Simulation summary

Sc$_{2}$Te$_{3}$ (C2/m), (0 1 0) facet, 12.2 Å slab by HSE06 → average nearest-neighbor distance ⟨d$_{NN}$⟩ 2.840 Å, extent of the slab's atomic coordinates along the surface normal 10.51 Å, minimum interatomic distance 2.772 Å
Hg$_{2}$InRbTe$_{4}$ (I222), (0 1 0) facet, 4.4 Å slab by HSE06 → average nearest-neighbor distance ⟨d$_{NN}$⟩ 2.816 Å, extent of the slab's atomic coordinates along the surface normal 3.186 Å, minimum interatomic distance 2.638 Å
NaAlP2Se6 (C2), sheet, 3 layers by HSE06+D3 → average nearest-neighbor distance ⟨d$_{NN}$⟩ 2.310 Å, thickness between the outermost atoms 17.24 Å, average layer-to-layer distance 6.903 Å
Cd$_{2}$S$_{2}$TeZn (Imm2), (1 0 0) facet, 4.1 Å slab by HSE06 → average nearest-neighbor distance ⟨d$_{NN}$⟩ 2.413 Å, extent of the slab's atomic coordinates along the surface normal 4.809 Å, minimum interatomic distance 2.248 Å
MoPtPdNi (P4mm), (110) surface, 7.7 Å film by r²SCAN → average nearest-neighbor distance ⟨d$_{NN}$⟩ 2.538 Å, extent of the slab's atomic coordinates along the surface normal 5.856 Å, minimum interatomic distance 2.427 Å
Mg$_{4}$PdZn$_{2}$ (R$\bar{3}$m), (0001) facet, 14.4 Å slab by r²SCAN → average nearest-neighbor distance ⟨d$_{NN}$⟩ 2.706 Å, extent of the slab's atomic coordinates along the surface normal 12.59 Å, minimum interatomic distance 2.674 Å
Ga$_{2}$PdY (Cmcm), (0 1 0) facet, 10.0 Å slab by r²SCAN → average nearest-neighbor distance ⟨d$_{NN}$⟩ 2.672 Å, extent of the slab's atomic coordinates along the surface normal 8.034 Å, minimum interatomic distance 2.536 Å
GaO$_{4}$Ta (C2/m), (0 0 1) facet, 6.4 Å slab by HSE06 → average nearest-neighbor distance ⟨d$_{NN}$⟩ 1.879 Å, extent of the slab's atomic coordinates along the surface normal 4.677 Å, minimum interatomic distance 1.792 Å